Computed values

Task: estimate the HSE06 on r2SCAN geometries result for a Zn atom (bonded to 5 O; 2.69 Å from the defect) at interstitial H (charge +1; as a hydroxyl; nearest metals Ga at 2.4 Å, Zn at 2.5 Å, Zn at 2.7 Å, Zn at 2.8 Å and Ga at 3.0 Å) in InGaZnO₄ in the amorphous phase (remark: such values missed their lab check; a learned potential made the glass).
Answer: ⁶⁷Zn quadrupolar coupling constant C_Q -17.5 MHz